Calculated properties

[transition-state theory on rev-vdW-DF2//r2SCAN+rVV10] Mo(110), with half a layer of O in threefold hollows (2×1), etch step *Mo + *OH + HF(g) → *Mo-F + H2O(g) (HF turning OH into H2O; once the site has reacted with 1 HF), 1.12 nm² supercell (remark: not checked against measurements; a lower path may exist; the products lie above the transition state): log10 r (r in s⁻¹ per free site) from the gas phase at 1 Torr, 25 °C = 4.6, log10 r (r in s⁻¹ per free site) from the gas phase at 1 Torr, 250 °C = 3.5, log10 r (r in s⁻¹ per free site) from the gas phase at 1 Torr, 600 °C = 3.0, log10 of the surface reaction rate constant in s⁻¹ at 25 °C, from the adsorbed state = 6.4, log10 of the surface reaction rate constant in s⁻¹ at 250 °C, from the adsorbed state = 9.0, log10 of the surface reaction rate constant in s⁻¹ at 600 °C, from the adsorbed state = 10.3
[transition-state theory on rev-vdW-DF2//r2SCAN+rVV10] a-SiO₂ surface at a coverage of 4.1 F nm⁻², etch step (*O)2SiF2 + CH3F(g) → (*O)SiF3 + *OCH3 (CH3F breaking the Si-O back bond), reacting Si: initial d(Si-F) = 1.56, 1.58 Å, d(Si-O) = 1.60, 1.61 Å, 1.61 Å bond broken, 1.45 nm² supercell (remark: r2SCAN+rVV10 missed its lab check on barriers; one patch of a glass that a learned potential made; one site of one small amorphous model; the surface is metastable, as it has a lower form): log₁₀ of the barrier-crossing rate (s⁻¹ per free site) from the gas phase at 25 °C and 1 Torr = -32.2, log₁₀ of the barrier-crossing rate (s⁻¹ per free site) from the gas phase at 250 °C and 1 Torr = -17.5, log₁₀ of the barrier-crossing rate (s⁻¹ per free site) from the gas phase at 600 °C and 1 Torr = -9.5, log10 k (k in s⁻¹, reaction from the adsorbed state, 25 °C) = -27.1, log10 k (k in s⁻¹, reaction from the adsorbed state, 250 °C) = -10.8, log10 k (k in s⁻¹, reaction from the adsorbed state, 600 °C) = -2.1
[transition-state theory on HSE06-D3(BJ)//r2SCAN+rVV10] (110) surface of silicon with every outermost atom terminated by a single hydrogen atom, etch step (*Si)(*SiH)2SiH + HF(g) → (*Si)(*SiH)SiHF + *SiH2 (HF breaking the Si-Si chain bond), cell area 1.25 nm² (remark: r2SCAN+rVV10 missed its lab check on barriers): log₁₀ of the barrier-crossing rate (s⁻¹ per free site) from the gas phase at 25 °C and 1 Torr = -28.0, log₁₀ of the barrier-crossing rate (s⁻¹ per free site) from the gas phase at 250 °C and 1 Torr = -14.5, log₁₀ of the barrier-crossing rate (s⁻¹ per free site) from the gas phase at 600 °C and 1 Torr = -7.2, log10 k (k in s⁻¹, reaction from the adsorbed state, 25 °C) = -21.2
[transition-state theory on HSE06-D3(BJ)//r2SCAN+rVV10] pristine anatase TiO₂(101), ligand transfer O* + SOCl2 → O-SOCl* + Cl*, which hands Cl to a top Ti atom (originally bonded to 5 O), 1.55 nm² supercell (remark: not checked against measurements): log10 r (r in s⁻¹ per free site) from the gas phase at 1 Torr, 150 °C = 3.9, log10 r (r in s⁻¹ per free site) from the gas phase at 1 Torr, 250 °C = 3.2, log10 r (r in s⁻¹ per free site) from the gas phase at 1 Torr, 350 °C = 2.8, log10 of the surface reaction rate constant in s⁻¹ at 150 °C, from the adsorbed state = 5.8, log10 of the surface reaction rate constant in s⁻¹ at 250 °C, from the adsorbed state = 7.0, log10 of the surface reaction rate constant in s⁻¹ at 350 °C, from the adsorbed state = 7.9
[transition-state theory on HSE06-D3(BJ)//r2SCAN+rVV10] pristine amorphous HfO₂ surface, etch step CF3I(g) → CF3 (on 1 Hf and 1 O) + I (on 1 Hf) (CF3I breaking its C-I bond), 1.19 nm² supercell (remark: not checked against measurements; one patch of a glass that a learned potential made): log10 r (r in s⁻¹ per free site) from the gas phase at 1 Torr, 250 °C = -9.2, log10 r (r in s⁻¹ per free site) from the gas phase at 1 Torr, 600 °C = -4.9, log10 of the surface reaction rate constant in s⁻¹ at 25 °C, from the adsorbed state = -21.4, log10 of the surface reaction rate constant in s⁻¹ at 250 °C, from the adsorbed state = -6.8, log10 of the surface reaction rate constant in s⁻¹ at 600 °C, from the adsorbed state = 0.9
[transition-state theory on rev-vdW-DF2//r2SCAN+rVV10] β-Si3N4(0001) with 6.0 NH2 and 6.0 NH per nm², reaction N-AlMe2* + NH3 → N-AlMe(NH2)* + CH4 (co-reactant's ligand exchange; following N-H* + AlMe3 → N-AlMe2* + CH4; the grafted Al is bonded to one N and two NH2 of the surface), 1.50 nm² cell (remark: r2SCAN+rVV10 missed its lab check on barriers): log10 r (r in s⁻¹ per free site), from the gas phase at 1 Torr and 100 °C = -14.8, log10 r (r in s⁻¹ per free site), from the gas phase at 1 Torr and 200 °C = -11.2, log10 r (r in s⁻¹ per free site), from the gas phase at 1 Torr and 300 °C = -8.9, log10 r (r in s⁻¹ per free site), from the gas phase at 1 Torr and 400 °C = -7.2, log10 of the surface reaction rate constant in s⁻¹, starting from the adsorbed state, at 100 °C = -8.8, log10 of the surface reaction rate constant in s⁻¹, starting from the adsorbed state, at 200 °C = -4.4
[transition-state theory on ωB97M-V//r2SCAN+rVV10] 4H-SiC(0001), with one H on each top Si atom, reaction Si-H* + HfCl4 → Si-HfCl3* + HCl (ligand exchange on a hydrogen-ended surface), 0.98 nm² supercell (remark: not checked against measurements; on the hexagonally stacked one of this polytype's two terraces): log10 r (r in s⁻¹ per free site), from the gas phase at 1 Torr and 100 °C = -33.0, log10 r (r in s⁻¹ per free site), from the gas phase at 1 Torr and 200 °C = -25.8, log10 r (r in s⁻¹ per free site), from the gas phase at 1 Torr and 300 °C = -21.0, log10 r (r in s⁻¹ per free site), from the gas phase at 1 Torr and 400 °C = -17.7, log10 of the surface reaction rate constant in s⁻¹, starting from the adsorbed state, at 100 °C = -26.3, log10 of the surface reaction rate constant in s⁻¹, starting from the adsorbed state, at 200 °C = -18.1
[transition-state theory on r2SCAN+rVV10] H-covered GaN(0001), reaction In(CH3)3(g) + H* → In(CH3)2* + CH4(g) (exchange with a surface group; the molecule's C atom bonds to the surface group's H atom, and the rest of the molecule stays on the surface) at a surface Ga atom, H on three top atoms in four, 1.05 nm² cell (remark: not checked against measurements; other bonds change too): log10 r (r in s⁻¹ per free site), from the gas phase at 1 Torr and 700 °C = -3.9, log10 r (r in s⁻¹ per free site), from the gas phase at 1 Torr and 900 °C = -3.2, log10 r (r in s⁻¹ per free site), from the gas phase at 1 Torr and 1100 °C = -2.6
[transition-state theory on r2SCAN+rVV10] fluorinated α-Al₂O₃(0001) with 10.2×10¹⁴ F/cm², ligand transfer F* + SiHCl(CH3)2 → Cl* + SiHF(CH3)2, which hands Cl to a top Al atom (originally bonded to 2 O and 2 F), 1.37 nm² supercell (remark: this method missed its lab check on barriers; the starting site has a lower form): log10 r (r in s⁻¹ per free site) from the gas phase at 1 Torr, 150 °C = 2.8, log10 r (r in s⁻¹ per free site) from the gas phase at 1 Torr, 250 °C = 2.4, log10 r (r in s⁻¹ per free site) from the gas phase at 1 Torr, 350 °C = 2.1, log10 of the surface reaction rate constant in s⁻¹ at 150 °C, from the adsorbed state = 6.5, log10 of the surface reaction rate constant in s⁻¹ at 250 °C, from the adsorbed state = 7.7, log10 of the surface reaction rate constant in s⁻¹ at 350 °C, from the adsorbed state = 8.4
[transition-state theory on rev-vdW-DF2//r2SCAN+rVV10] clean Si(001)-(2×1), reaction SiH3Cl(g) → SiH2Cl* + H* (dissociative adsorption) at neighbouring atoms of two dimers in one row (bare Ge and bare Ge), 2.36 nm² supercell (remark: r2SCAN+rVV10 missed its lab check on barriers; a state with two lone dangling bonds may have a lower, spin-polarized form): log10 r (r in s⁻¹ per free site), from the gas phase at 1 Torr and 400 °C = 0.2, log10 r (r in s⁻¹ per free site), from the gas phase at 1 Torr and 600 °C = 0.6, log10 r (r in s⁻¹ per free site), from the gas phase at 1 Torr and 800 °C = 0.9, log10 r (r in s⁻¹ per free site), from the gas phase at 1 Torr and 1000 °C = 1.1, log10 of the surface reaction rate constant in s⁻¹, starting from the adsorbed state, at 400 °C = 8.1, log10 of the surface reaction rate constant in s⁻¹, starting from the adsorbed state, at 600 °C = 8.9
[transition-state theory on rev-vdW-DF2//r2SCAN+rVV10] clean Ge(001)-2×1 with +1.5% in-plane biaxial strain, reaction PH3(g) → PH2* + H* (dissociative adsorption) at the two atoms of one dimer (bare Ge and bare Ge), 2.64 nm² supercell (remark: r2SCAN+rVV10 missed its lab check on barriers): log10 r (r in s⁻¹ per free site), from the gas phase at 1 Torr and 300 °C = 1.7, log10 r (r in s⁻¹ per free site), from the gas phase at 1 Torr and 400 °C = 1.8, log10 r (r in s⁻¹ per free site), from the gas phase at 1 Torr and 500 °C = 1.9, log10 of the surface reaction rate constant in s⁻¹, starting from the adsorbed state, at 300 °C = 5.6, log10 of the surface reaction rate constant in s⁻¹, starting from the adsorbed state, at 400 °C = 6.6, log10 of the surface reaction rate constant in s⁻¹, starting from the adsorbed state, at 500 °C = 7.3
[transition-state theory on HSE06-D3(BJ)//r2SCAN+rVV10] Si(001)-(2×1) with H on the surrounding sites and one Sb atom in the nearest non-bonded equivalent top-layer site, reaction Si2H6(g) → SiH3* + SiH3* (dissociative adsorption) at the two atoms of one dimer (bare Si and bare Si), bare Sb (no H), cell area 2.36 nm² (remark: r2SCAN+rVV10 missed its lab check on barriers): log10 r (r in s⁻¹ per free site), from the gas phase at 1 Torr and 400 °C = 2.5, log10 r (r in s⁻¹ per free site), from the gas phase at 1 Torr and 600 °C = 2.5, log10 r (r in s⁻¹ per free site), from the gas phase at 1 Torr and 800 °C = 2.5, log10 r (r in s⁻¹ per free site), from the gas phase at 1 Torr and 1000 °C = 2.5, log10 of the surface reaction rate constant in s⁻¹, starting from the adsorbed state, at 400 °C = 8.7, log10 of the surface reaction rate constant in s⁻¹, starting from the adsorbed state, at 600 °C = 9.7
[transition-state theory on HSE06-D3(BJ)//r2SCAN+rVV10] H-covered InP(001)-2×2, reaction Al(CH3)3(g) + H* → Al(CH3)2* + CH4(g) (exchange with a surface group; the molecule's C atom bonds to the surface group's H atom, and the rest of the molecule stays on the surface) at a surface P atom, one H on each dimer, 1.39 nm² cell (remark: not checked against measurements): log10 r (r in s⁻¹ per free site), from the gas phase at 1 Torr and 400 °C = 2.8, log10 r (r in s⁻¹ per free site), from the gas phase at 1 Torr and 550 °C = 2.4, log10 r (r in s⁻¹ per free site), from the gas phase at 1 Torr and 700 °C = 2.1, log10 of the surface reaction rate constant in s⁻¹, starting from the adsorbed state, at 400 °C = 6.2, log10 of the surface reaction rate constant in s⁻¹, starting from the adsorbed state, at 550 °C = 7.4, log10 of the surface reaction rate constant in s⁻¹, starting from the adsorbed state, at 700 °C = 8.2